Calculated properties

Crystal	Space group	Theory	Remark	Ratio of the best direction's lattice thermal conductivity to the worst's at 300 K by the Boltzmann equation in HSE06	Lattice thermal conductivity in its worst direction at 300 K by the Boltzmann equation in HSE06 [W/(m K)]	Mean lattice thermal conductivity in HSE06 at 300 K [W/(m K)]
lithium nickel vanadate	Imma, No. 74	Boltzmann equation in the hybrid HSE06	without scattering by spins	1.62	5.02	6.66
double perovskite strontium copper tellurate	-	Boltzmann equation in the hybrid HSE06	without scattering by spins	1.28	1.76	2.08